MnO$_{5}$SiZn [P$\bar{1}$], neutral oxygen vacancy (site 5 of 5), cell size N$_{atoms}$ = 32; WC (remark: not the ground state); total magnetization of the cell: 14 μB; maximum spin magnetic moment on a single atom: 3.638 μB